DFT results

crystal; symmetry; case; method; work function [eV]
(010)-oriented BaLuSeSn surface; Cmcm; -; DFT-r2SCAN; 1.38
(201)-oriented Ac2MgNi2 surface; P4/mbm; spin polarization neglected; DFT-r2SCAN; 2.76
(0001)-oriented CaCu2Si2Th surface; P-3m1; -; DFT-r2SCAN; 1.79
(112)-oriented Pt3Si surface; I4/mcm; -; DFT-r2SCAN; 5.16
(100)-oriented thorium monoselenide surface; Fm-3m; -; DFT-PBE; 2.52
(100)-oriented Hf2N2Po surface; C2/c; -; r2SCAN+rVV10; 4.45
(111)-oriented Ir3Nb surface; Pm-3m; -; DFT-r2SCAN; 5.26
(110)-oriented Pt2ZnZr surface; Fm-3m; -; DFT-r2SCAN; 4.25